| formula | space group | functional | calculated electronic band gap [eV] |
|---|---|---|---|
| Ga$_{4}$NPSbAs | I$\bar{4}$ | DFT-LDA | 0.72 |